Q: What does DFT-PBE give for the (11$\bar{2}$0) surface plane of β-tellurium(VI) oxide (7.6 Å film)?
A: The mean nearest-neighbour distance is 1.903 angstrom, the slab thickness between the outermost nuclei is 8.008 angstrom and the separation of the closest pair of atoms is 1.798 angstrom.

Task: estimate the DFT-PBE result for a nanosheet of tetradymite-type Bi$_2$Se$_2$Te (1 layer).
Answer: ionization potential 5.90 eV